Relaxed structures from a DFT study of Mg on Ga's site at the P core of the Lomer edge dislocation in GaP (F-43m)

They can include metastable forms and reference structures, such as a clean host or a free molecule. Learned potentials proposed many of the starting structures, and made any amorphous part.

The defect in the dipole's cell (Ga279MgP280, charge -1), relaxed in r2SCAN:
560
Lattice="19.1433 -19.3605 -1.9294 19.1434 19.3605 1.9258 0 0 15.4207" pbc="T T T"
Ga 19.168 -17.306 -0.007
P 17.346 -15.896 -0.018
P 21.196 -15.949 -0.017
Ga 19.646 -11.8 -0.007
Ga 23.479 -11.806 0.005
Ga 15.918 -11.671 0.008
Ga 12.153 -11.505 0.001
P 25.487 -10.457 -0.001
P 21.582 -10.39 0.006
P 10.211 -10.255 -0.001
P 14.083 -10.26 0.001
P 17.825 -10.334 0.006
Ga 8.298 -6.416 0
Ga 12.121 -6.412 -0.001
Ga 15.864 -6.299 -0.007
Ga 19.593 -6.226 0.004
Ga 23.46 -6.196 -0.01
Ga 27.382 -6.125 -0.004
Ga 31.325 -6.127 -0.003
P 10.207 -5.158 -0.002
P 6.461 -5.029 0.001
P 13.949 -5.012 -0.006
P 17.658 -4.837 -0.003
P 21.469 -4.825 -0.005
P 25.364 -4.759 -0.009
P 33.348 -4.772 -0.003
P 29.354 -4.655 -0.004
Ga 8.993 -1.19 -0.002
Ga 11.415 -1.186 -0.001
Ga 5.326 -0.802 -0.004
Ga 15.087 -0.789 -0.002
Ga 1.468 -0.722 -0.002
Ga 18.945 -0.716 -0.001
Ga 22.832 -0.67 -0.002
Ga 35.87 -0.673 -0.005
Ga 26.785 -0.574 -0.003
Ga 31.919 -0.578 -0.006
P 19.515 -13.208 1.845
P 18.787 -18.649 1.926
Ga 21.373 -14.566 1.899
Ga 17.581 -14.528 1.897
P 23.393 -13.199 1.932
P 15.842 -12.997 1.933
Ga 10.211 -8.963 1.927
Ga 14.073 -8.965 1.93
Ga 17.807 -8.99 1.943
Ga 21.627 -8.98 1.932
Ga 25.487 -9.021 1.926
P 8.274 -7.705 1.927
P 12.142 -7.702 1.926
P 15.938 -7.605 1.914
P 19.692 -7.593 1.925
P 23.55 -7.586 1.909
P 27.424 -7.56 1.924
Ga 10.207 -3.879 1.927
Ga 6.578 -3.719 1.927
Ga 13.835 -3.712 1.926
Ga 17.464 -3.485 1.927
Ga 21.287 -3.456 1.926
Ga 25.228 -3.37 1.924
Ga 33.481 -3.372 1.924
Ga 29.356 -3.223 1.925
P 8.45 -2.428 1.927
P 11.961 -2.424 1.927
P 4.919 -2.134 1.928
P 15.496 -2.125 1.926
P 19.284 -2.065 1.925
P 23.145 -2.032 1.925
P 35.558 -2.035 1.925
P 27.157 -1.924 1.924
P 31.551 -1.928 1.925
Ga 7.851 1.832 1.927
Ga 12.55 1.834 1.926
Ga 3.889 1.994 1.917
Ga 16.527 2.013 1.926
Ga 20.389 2.058 1.925
Ga 24.176 2.118 1.925
Ga 34.519 2.105 1.914
Ga 27.701 2.576 1.924
Ga 31.002 2.576 1.925
P 10.205 2.985 1.927
P 5.986 3.328 1.928
P 14.423 3.33 1.926
P 18.373 3.44 1.926
P 22.193 3.491 1.926
P 25.757 3.771 1.925
P 32.945 3.769 1.926
P 29.351 4.121 1.924
Ga 8.261 7.416 1.929
Ga 12.143 7.416 1.927
Ga 16.064 7.554 1.926
Ga 19.902 7.587 1.926
Ga 23.651 7.69 1.925
Ga 27.416 7.855 1.926
P 10.205 8.882 1.927
P 14.066 8.903 1.926
P 17.965 8.97 1.926
P 21.738 9.023 1.925
P 25.482 9.099 1.925
Ga 23.688 13.048 1.925
Ga 19.966 13.136 1.926
Ga 16.109 13.151 1.926
P 18.09 14.53 1.927
P 21.901 14.515 1.926
Ga 19.167 -17.295 3.853
P 17.36 -15.867 3.853
P 21.178 -15.916 3.853
Mg 19.711 -11.797 3.858
Ga 23.509 -11.772 3.853
Ga 15.92 -11.645 3.854
Ga 12.139 -11.503 3.854
P 25.526 -10.453 3.853
P 10.2 -10.254 3.854
P 14.063 -10.263 3.854
P 17.785 -10.292 3.854
P 21.691 -10.307 3.853
Ga 8.297 -6.415 3.854
Ga 12.121 -6.412 3.854
Ga 15.869 -6.308 3.854
Ga 19.594 -6.23 3.853
Ga 23.456 -6.207 3.852
Ga 27.382 -6.125 3.852
Ga 31.326 -6.126 3.852
P 10.208 -5.159 3.854
P 6.461 -5.027 3.855
P 13.953 -5.017 3.854
P 17.659 -4.84 3.854
P 21.47 -4.827 3.853
P 25.361 -4.764 3.852
P 33.349 -4.771 3.852
P 29.355 -4.654 3.852
Ga 8.993 -1.188 3.854
Ga 11.414 -1.186 3.854
Ga 5.321 -0.793 3.856
Ga 15.087 -0.79 3.853
Ga 1.468 -0.714 3.854
Ga 18.945 -0.717 3.853
Ga 22.832 -0.671 3.853
Ga 35.873 -0.667 3.851
Ga 26.786 -0.574 3.853
Ga 31.925 -0.573 3.852
P 7.421 0.514 3.855
P 12.986 0.518 3.854
P 3.519 0.661 3.855
P 16.893 0.667 3.853
P 20.77 0.712 3.853
P 24.657 0.785 3.853
P 34.043 0.782 3.852
P 28.231 1.297 3.852
P 30.471 1.295 3.852
Ga 10.201 4.453 3.854
Ga 6.135 4.721 3.856
Ga 14.261 4.714 3.853
Ga 18.161 4.806 3.853
Ga 21.975 4.852 3.853
Ga 25.66 5.093 3.852
Ga 33.051 5.098 3.853
Ga 29.353 5.369 3.852
P 8.244 5.969 3.855
P 12.167 5.97 3.854
P 16.152 6.158 3.853
P 20.015 6.219 3.853
P 23.721 6.365 3.853
P 27.418 6.572 3.853
P 31.284 6.571 3.853
Ga 10.21 10.328 3.854
Ga 14.076 10.335 3.854
Ga 17.961 10.361 3.854
Ga 21.735 10.363 3.853
Ga 25.492 10.392 3.853
P 16.03 11.746 3.854
P 23.612 11.733 3.853
P 12.144 11.797 3.854
P 19.869 11.768 3.854
Ga 18.274 15.907 3.853
Ga 22.093 15.875 3.853
P 20.274 17.291 3.854
P 18.787 -18.649 5.781
Ga 21.373 -14.566 5.808
Ga 17.579 -14.529 5.81
P 23.393 -13.198 5.774
P 15.841 -12.996 5.775
Ga 10.21 -8.962 5.782
Ga 14.073 -8.965 5.778
Ga 17.805 -8.988 5.764
Ga 21.627 -8.98 5.773
Ga 25.488 -9.021 5.78
P 8.274 -7.705 5.782
P 12.142 -7.702 5.782
P 15.937 -7.604 5.794
P 19.692 -7.593 5.782
P 23.55 -7.586 5.796
P 27.424 -7.56 5.781
Ga 10.207 -3.879 5.782
Ga 6.577 -3.718 5.782
Ga 13.835 -3.711 5.782
Ga 17.464 -3.485 5.78
Ga 21.287 -3.455 5.78
Ga 25.228 -3.37 5.781
Ga 33.482 -3.371 5.78
Ga 29.357 -3.222 5.78
P 8.45 -2.428 5.782
P 11.96 -2.423 5.782
P 4.918 -2.134 5.783
P 15.495 -2.125 5.781
P 19.284 -2.065 5.781
P 23.145 -2.032 5.781
P 35.559 -2.033 5.779
P 27.157 -1.924 5.781
P 31.552 -1.927 5.78
Ga 7.847 1.835 5.782
Ga 12.55 1.835 5.781
Ga 3.873 2.017 5.783
Ga 16.527 2.013 5.78
Ga 20.388 2.058 5.78
Ga 24.176 2.118 5.781
Ga 34.534 2.122 5.779
Ga 27.702 2.577 5.78
Ga 31.004 2.577 5.78
P 10.204 2.986 5.782
P 5.982 3.332 5.782
P 14.423 3.331 5.781
P 18.373 3.44 5.781
P 22.193 3.491 5.781
P 25.757 3.772 5.78
P 32.945 3.771 5.779
P 29.351 4.121 5.78
Ga 8.282 7.419 5.782
Ga 12.152 7.416 5.782
Ga 16.067 7.554 5.781
Ga 19.903 7.587 5.781
Ga 23.649 7.69 5.78
Ga 27.409 7.854 5.78
P 10.221 8.883 5.782
P 14.072 8.903 5.782
P 17.967 8.97 5.781
P 21.737 9.023 5.781
P 25.478 9.099 5.78
Ga 23.687 13.049 5.78
Ga 19.966 13.138 5.781
Ga 16.11 13.152 5.782
P 18.09 14.532 5.782
P 21.901 14.517 5.781
P 19.513 -13.21 5.865
Ga 19.168 -17.306 7.713
P 17.346 -15.896 7.725
P 21.196 -15.95 7.724
Ga 19.645 -11.799 7.715
Ga 23.48 -11.806 7.702
Ga 15.917 -11.671 7.701
Ga 12.153 -11.505 7.707
P 25.487 -10.457 7.706
P 21.583 -10.39 7.699
P 10.211 -10.255 7.709
P 14.082 -10.26 7.707
P 17.824 -10.333 7.701
Ga 8.297 -6.414 7.71
Ga 12.12 -6.412 7.709
Ga 15.863 -6.297 7.715
Ga 19.593 -6.226 7.702
Ga 23.461 -6.195 7.715
Ga 27.382 -6.124 7.708
Ga 31.325 -6.126 7.708
P 10.207 -5.158 7.71
P 6.46 -5.026 7.71
P 13.948 -5.011 7.715
P 17.658 -4.837 7.711
P 21.469 -4.825 7.711
P 25.364 -4.759 7.714
P 33.349 -4.771 7.707
P 29.355 -4.654 7.708
Ga 8.992 -1.188 7.709
Ga 11.414 -1.185 7.71
Ga 5.321 -0.793 7.709
Ga 15.087 -0.789 7.708
Ga 1.467 -0.714 7.711
Ga 18.945 -0.716 7.708
Ga 22.831 -0.67 7.708
Ga 35.873 -0.668 7.707
Ga 26.786 -0.573 7.708
Ga 31.925 -0.573 7.707
P 7.421 0.514 7.71
P 12.986 0.519 7.709
P 3.518 0.661 7.711
P 16.893 0.668 7.708
P 20.77 0.713 7.708
P 24.657 0.786 7.709
P 34.043 0.782 7.706
P 28.231 1.297 7.708
P 30.471 1.295 7.707
Ga 10.201 4.453 7.709
Ga 6.134 4.721 7.709
Ga 14.261 4.714 7.709
Ga 18.161 4.807 7.708
Ga 21.976 4.852 7.708
Ga 25.66 5.094 7.708
Ga 33.051 5.098 7.706
Ga 29.354 5.369 7.707
P 8.244 5.969 7.708
P 12.166 5.97 7.709
P 16.152 6.158 7.709
P 20.015 6.22 7.708
P 23.721 6.365 7.708
P 27.418 6.572 7.708
P 31.285 6.571 7.706
Ga 10.211 10.328 7.709
Ga 14.076 10.335 7.709
Ga 17.961 10.361 7.709
Ga 21.735 10.363 7.708
Ga 25.491 10.393 7.708
P 16.03 11.747 7.709
P 23.611 11.734 7.708
P 12.145 11.798 7.71
P 19.869 11.768 7.709
Ga 18.274 15.909 7.709
Ga 22.092 15.876 7.708
P 20.274 17.294 7.708
P 18.786 -18.658 9.639
Ga 21.389 -14.56 9.635
Ga 17.582 -14.514 9.637
P 23.399 -13.203 9.634
P 15.839 -12.994 9.634
Ga 10.213 -8.964 9.636
Ga 14.073 -8.968 9.634
Ga 17.823 -9.002 9.629
Ga 21.594 -9.006 9.627
Ga 25.479 -9.027 9.634
Ga 29.348 -9.034 9.635
P 8.276 -7.706 9.636
P 12.145 -7.703 9.637
P 15.949 -7.622 9.636
P 19.689 -7.59 9.634
P 23.528 -7.612 9.635
P 27.416 -7.563 9.635
Ga 10.207 -3.878 9.637
Ga 6.577 -3.718 9.637
Ga 13.833 -3.707 9.64
Ga 17.464 -3.482 9.637
Ga 21.285 -3.453 9.636
Ga 25.228 -3.366 9.639
Ga 33.481 -3.372 9.635
Ga 29.356 -3.222 9.636
P 8.449 -2.428 9.637
P 11.959 -2.421 9.639
P 4.918 -2.134 9.637
P 15.495 -2.123 9.637
P 19.284 -2.062 9.637
P 23.145 -2.031 9.637
P 35.558 -2.035 9.634
P 27.157 -1.923 9.638
P 31.551 -1.927 9.635
Ga 7.851 1.832 9.637
Ga 12.55 1.835 9.636
Ga 3.89 1.994 9.649
Ga 16.527 2.014 9.636
Ga 20.388 2.059 9.636
Ga 24.176 2.119 9.636
Ga 34.519 2.105 9.644
Ga 27.702 2.577 9.635
Ga 31.002 2.577 9.635
P 10.205 2.985 9.637
P 5.986 3.329 9.636
P 14.423 3.331 9.636
P 18.373 3.441 9.636
P 22.193 3.492 9.636
P 25.757 3.772 9.635
P 32.945 3.769 9.633
P 29.351 4.122 9.635
Ga 8.261 7.416 9.635
Ga 12.143 7.416 9.636
Ga 16.064 7.554 9.636
Ga 19.902 7.587 9.636
Ga 23.651 7.69 9.635
Ga 27.416 7.855 9.635
P 10.205 8.882 9.636
P 14.066 8.903 9.636
P 17.965 8.97 9.636
P 21.738 9.022 9.635
P 25.482 9.099 9.635
Ga 23.687 13.049 9.636
Ga 19.966 13.138 9.636
Ga 16.11 13.152 9.637
P 18.09 14.532 9.636
P 21.901 14.517 9.636
P 19.539 -13.143 9.653
Ga 19.167 -17.307 11.564
P 17.361 -15.875 11.564
P 21.182 -15.929 11.563
Ga 19.655 -11.779 11.564
Ga 23.484 -11.809 11.563
Ga 15.914 -11.673 11.564
Ga 12.153 -11.507 11.564
P 25.486 -10.458 11.563
P 21.589 -10.387 11.563
P 10.212 -10.255 11.564
P 14.082 -10.26 11.564
P 17.822 -10.334 11.564
Ga 8.299 -6.416 11.564
Ga 12.122 -6.413 11.564
Ga 15.872 -6.31 11.564
Ga 19.592 -6.227 11.564
Ga 23.448 -6.212 11.563
Ga 27.377 -6.127 11.562
Ga 31.323 -6.127 11.562
P 10.209 -5.159 11.564
P 6.462 -5.029 11.563
P 13.955 -5.02 11.564
P 17.658 -4.839 11.564
P 21.467 -4.827 11.563
P 25.355 -4.769 11.563
P 33.347 -4.773 11.562
P 29.351 -4.657 11.562
Ga 8.992 -1.188 11.565
Ga 11.412 -1.182 11.565
Ga 5.325 -0.802 11.57
Ga 15.087 -0.787 11.564
Ga 1.468 -0.722 11.568
Ga 18.944 -0.713 11.564
Ga 22.831 -0.669 11.563
Ga 35.871 -0.673 11.564
Ga 26.786 -0.57 11.563
Ga 31.919 -0.577 11.565
P 7.42 0.513 11.565
P 12.985 0.52 11.564
P 3.522 0.648 11.573
P 16.893 0.669 11.564
P 20.77 0.715 11.564
P 24.657 0.787 11.564
P 34.037 0.774 11.568
P 28.231 1.299 11.563
P 30.471 1.294 11.563
Ga 10.201 4.452 11.564
Ga 6.142 4.713 11.564
Ga 14.26 4.715 11.564
Ga 18.161 4.807 11.564
Ga 21.976 4.852 11.564
Ga 25.661 5.094 11.563
Ga 33.048 5.092 11.56
Ga 29.355 5.369 11.562
P 8.242 5.969 11.564
P 12.165 5.97 11.564
P 16.151 6.158 11.564
P 20.015 6.22 11.564
P 23.722 6.366 11.563
P 27.42 6.572 11.563
P 31.288 6.572 11.561
Ga 14.073 10.335 11.564
Ga 17.96 10.36 11.564
Ga 21.735 10.362 11.563
Ga 25.493 10.392 11.563
P 16.028 11.746 11.564
P 23.612 11.732 11.562
P 12.14 11.796 11.564
P 19.868 11.767 11.563
Ga 18.274 15.907 11.564
Ga 22.093 15.875 11.563
P 20.274 17.291 11.563
P 18.786 -18.658 13.489
Ga 21.389 -14.56 13.491
Ga 17.582 -14.514 13.491
P 23.399 -13.203 13.493
P 19.539 -13.143 13.475
P 15.839 -12.994 13.495
Ga 10.213 -8.964 13.492
Ga 14.073 -8.968 13.494
Ga 17.823 -9.003 13.5
Ga 21.594 -9.007 13.499
Ga 25.479 -9.027 13.492
Ga 29.348 -9.034 13.491
P 8.276 -7.706 13.492
P 12.145 -7.703 13.492
P 15.949 -7.622 13.492
P 19.689 -7.591 13.493
P 23.528 -7.612 13.491
P 27.416 -7.564 13.49
Ga 10.208 -3.879 13.492
Ga 6.581 -3.725 13.492
Ga 13.834 -3.708 13.489
Ga 17.465 -3.483 13.491
Ga 21.285 -3.453 13.491
Ga 25.228 -3.367 13.487
Ga 33.479 -3.374 13.49
Ga 29.354 -3.225 13.489
P 8.449 -2.43 13.492
P 11.96 -2.422 13.49
P 4.921 -2.143 13.493
P 15.495 -2.124 13.49
P 19.284 -2.062 13.49
P 23.144 -2.031 13.49
P 35.557 -2.039 13.489
P 27.157 -1.923 13.488
P 31.547 -1.932 13.49
Ga 7.85 1.831 13.493
Ga 12.55 1.835 13.492
Ga 3.881 2.005 13.493
Ga 16.527 2.014 13.492
Ga 20.389 2.059 13.492
Ga 24.176 2.119 13.491
Ga 34.525 2.114 13.49
Ga 27.703 2.578 13.491
Ga 31.003 2.575 13.49
P 10.204 2.985 13.492
P 5.984 3.328 13.493
P 14.423 3.331 13.492
P 18.373 3.441 13.492
P 22.193 3.492 13.491
P 25.758 3.773 13.491
P 32.945 3.771 13.49
P 29.353 4.123 13.491
Ga 8.261 7.415 13.492
Ga 12.142 7.415 13.492
Ga 16.064 7.554 13.492
Ga 19.902 7.588 13.491
Ga 23.652 7.691 13.491
Ga 27.417 7.855 13.491
P 10.204 8.881 13.492
P 14.065 8.903 13.492
P 17.965 8.97 13.492
P 21.738 9.023 13.491
P 25.483 9.099 13.491
Ga 23.688 13.047 13.49
Ga 19.966 13.136 13.491
Ga 16.109 13.15 13.491
P 18.09 14.529 13.491
P 21.901 14.514 13.49
P 7.422 0.512 15.42
P 12.986 0.518 15.419
P 3.522 0.648 15.414
P 16.893 0.667 15.419
P 20.77 0.713 15.418
P 24.657 0.785 15.418
P 34.037 0.773 15.411
P 28.231 1.297 15.417
P 30.47 1.294 15.418
Ga 10.2 4.452 15.42
Ga 6.141 4.713 15.421
Ga 14.26 4.715 15.42
Ga 18.161 4.807 15.419
Ga 21.976 4.852 15.419
Ga 25.661 5.094 15.418
Ga 33.048 5.092 15.42
Ga 29.355 5.369 15.418
P 8.242 5.969 15.421
P 12.165 5.97 15.42
P 16.151 6.158 15.419
P 20.015 6.22 15.419
P 23.722 6.366 15.418
P 27.42 6.572 15.418
P 31.288 6.572 15.419
Ga 14.073 10.335 15.42
Ga 17.96 10.36 15.419
Ga 21.736 10.363 15.418
Ga 25.493 10.392 15.418
P 16.028 11.746 15.419
P 23.612 11.733 15.418
P 12.14 11.796 15.42
P 19.868 11.767 15.419
Ga 18.273 15.904 15.419
Ga 22.094 15.87 15.419
P 20.274 17.285 15.419
